Simulation summary

PuNa3Br7 in Cm was studied in r²SCAN+U, where its formation energy equals -1.65 eV atom⁻¹. ScHfIrZn in F-43m was studied in r2SCAN meta-GGA, where its formation energy equals -0.71 eV atom⁻¹. Within r²SCAN+rVV10, Tl3Ac2NpS6 in C2/m is found to have a formation energy of -1.64 eV atom⁻¹. Within r2SCAN meta-GGA, TlPrMo2O8 in Pbcn is found to have a formation energy of -2.42 eV atom⁻¹.